DFT results

r²SCAN+rVV10 predicts that RbNa2Al4Ti6N13 [P3m1] has a net magnetization of 0.00 μB per atom.

r²SCAN+rVV10 gives KSr9Cu9P9 [R3m] an average volume per atom of 21.9 Å³/atom.

r2SCAN gives LaN2 [C2/c] a shear modulus of 44 GPa and an elastic modulus of 117 GPa.

r2SCAN gives a neutral O vacancy defect in NaSr5Zn6O12 [Pm] a vacancy-induced change in total magnetic moment of -1.51 μ_B.

r2SCAN predicts that TiWC2 [P4/mmm] has a bulk modulus K of 333 GPa.

HSE06 predicts that Ag3Mg4In2AlS10 [C2] has a calculated direct band gap of 2.45 eV and a calculated band gap with SOC of 2.42 eV.

HSE06 gives BaCuSF [P4/nmm] a calculated band-gap energy of 2.76 eV. Measurements on it find a band gap of 3.2 eV (298 K, bulk sample, undoped).

r²SCAN+rVV10 gives the (100) surface of Ta2VO6 [P42/mnm] a surface energy per unit area of 1.67 J m-2.

r2SCAN predicts that YHfTaB6 [P-6m2] has an average volume per atom of 10.2 Å³/atom.

r2SCAN predicts that SrIr4Al2Si2 [P4/nmm] has a bulk modulus K of 157 GPa.

r2SCAN predicts that a He interstitial in LaScZr2S6 [C2/m] has a single-atom helium binding energy in the host of -0.35 eV, a relaxation volume of one He interstitial of 4.9 Å3 and a change in total cell magnetisation on addition of one helium atom of 0.00 μ_B.

r2SCAN gives Zn11VO12 [R3] a formation energy from the elements of -1.65 eV atom⁻¹.